| compound | system | functional | remark | result |
|---|---|---|---|---|
| the reaction SiClI* → SiCl* + I* on Si/Ti-terminated C54-TiSi2(131) (axes a < b < c) | - | harmonic transition-state theory on rev-vdW-DF2 | this method missed its lab check on barriers; no saddle was found on the path; further bonds break past the saddle | log10 of the forward rate constant in s⁻¹ at 200 °C 13.0; log10 of the forward rate constant in s⁻¹ at 300 °C 13.1; log10 of the forward rate constant in s⁻¹ at 400 °C 13.1; log10(k_rev/s⁻¹) at 300 °C, per site at unit coverages 12.4 |
| germanium-I | Cr on a lattice site, approximately trigonal (C_3v) centre, charge q = -1, spin state S = 3/2, lattice constants from experiment | DD-PBE0 on HSE06 geometries | may be spin-contaminated; sensitive to the k-mesh | net unpaired spin on all chromium atoms combined 3.41 electrons; net unpaired spin on all germanium atoms combined -0.41 electrons |
| H elimination from AlH(N(CH3)3)* on Al-terminated NiAl(100), yielding Al(N(CH3)3)* + H* | - | RPBE//rev-vdW-DF2 | - | energy barrier for the surface reaction from the adsorbed initial state 0.29 eV |
| one Ag adatom at the A step of Ru(0001), the step with a square microfacet | - | transition-state theory on r²SCAN+rVV10 with PBEsol's prefactor | this method missed its lab check on barriers; the slab's magnetism may be an artefact | hop-over (roll-over) step-descent rate per path at 25 °C 74000 s⁻¹; hop-over (roll-over) step-descent rate per path at 100 °C 2.1e+06 s⁻¹; hop-over (roll-over) step-descent rate per path at 250 °C 9.5e+07 s⁻¹; hop-over (roll-over) step-descent rate per path at 400 °C 7.9e+08 s⁻¹ |
| Ir(C2H4)2(acac) adsorbed on the Ir(100) surface | acac: acetylacetonate | rev-vdW-DF2 | - | d_C–H of the adsorbed species 1.17 Å; maximum Ir–O bond distance in the adsorbate 2.21 Å; maximum C–O bond distance in the adsorbate 1.43 Å |
| Si3H8 on Co/Si-terminated CoSi(100) with preadsorbed acac (2.6 nm⁻²) | 1.56 nm² cell, acac: acetylacetonate | rev-vdW-DF2 | this method missed its lab check on clean surfaces; an adsorbate has partly split; it may split as it lands; an adsorbed state may be short-lived; the clean surface's cell may differ in width | change in adsorption energy relative to the clean surface (positive = weaker binding) 2.01 eV |
| H/Si(110) (H-capped everywhere but the reacting site) | band of the Ge-H stretch of GeH3 bonded to Ge (one mode per cell) at the reacting site after the step Ge2H6(g) → GeH3* + GeH3* (at two bonded surface atoms (bare Si and bare Ge)), 1.3 nm² per periodic cell | DFT-PBEsol | not checked against measurements; the product may have lower forms | absolute IR intensity A per cell (E-field perpendicular to the surface) 1.6 km/mol |
| amorphous HfSiO4 with one added Ag atom | E_F = (E_VBM + E_CBM)/2 | DD-PBE0 on r²SCAN geometries | not checked against measurements; a learned potential made the glass | preferred charge state 1 e |
| HNMe2 adsorbed on GaN(0001), with three Cl for every four top Ga atoms | coverage 0.95 per nm², intact | rev-vdW-DF2//r²SCAN+rVV10 | not checked against measurements; the slab has an unscreened polarization field | energy of adsorption, negative when adsorption is favorable -0.30 eV |
| amorphous Ga2O3 (a-Ga2O3) | O atom (bonded to 3 Ga at 1.84 to 1.93 Å), non-defective cell, melt-quench realization 5 | HSE06 on r²SCAN geometries | such values missed their lab check; a learned potential made the glass | nuclear quadrupole coupling constant C_Q of ¹⁷O 6.43 MHz |
| amorphous Ta36Si14N50 with one added Pt atom | relaxed from the largest voids, site-averaged | DFT-r2SCAN | not checked against measurements; a learned potential made the glass; the glass settled further at some sites; an estimate, as the glass settled further at some sites | solution energy referenced to bulk Pt 0.37 eV |
| alpha-quartz silicon dioxide | N-Zr pair (N_O–Zr_Si), minimum-energy configuration at every charge state | DFT-HSE06 | the pair may not be bound; the supercell may bias an open shell's anisotropy; not checked against measurements | algebraically smallest eigenvalue of P_ij, the elastic dipole tensor, in the 0 charge state (positive if the crystal expands) -0.5 eV; median of the three elastic dipole tensor eigenvalues for the defect with charge 0 (positive when the crystal tends to expand) 5.4 eV; largest eigenvalue of the defect force-dipole tensor at charge 0 (positive when the defect expands the lattice) 11.3 eV |
| O3* → O2* + O* on Rh(211) precovered with 5.6 Cl/nm² | slab cell with a surface area of 1.07 nm² | RPBE//rev-vdW-DF2 | no saddle, as the path falls straight to the products; a reactant or product has no intact minimum | energy of the highest point on the proposed path relative to the gas-phase reactant -1.17 eV |
| amorphous Al2SiO5 with one added Ni atom | q = 0, average of the lowest-energy sites of the cells | DFT-r2SCAN | this method missed its lab check; a learned potential made the glass | d_min(Ni–X), X = any neighbouring atom 1.85 Å |
| gaseous MoH(OH)Br4 | - | ωB97X-D3(BJ) | a species has a lower, rearranged form | electric dipole magnitude 0.10 D |
| amorphous gallium-zinc oxide (1:1 Ga:Zn) | Zn atom (bonded to 4 O; 2.82 Å from the defect) at an O vacancy holding two H (charge 0; as two H on metals; the missing O was bonded to 1 Ga and 2 Zn; nearest metals Ga at 1.8 Å, Zn at 2.0 Å, Zn at 2.1 Å, Zn at 2.8 Å and Zn at 3.7 Å) | DFT-r2SCAN | such values missed their lab check; a learned potential made the glass | ⁶⁷Zn quadrupolar coupling constant C_Q 26.7 MHz; asymmetry parameter η of the electric field gradient tensor 0.63 |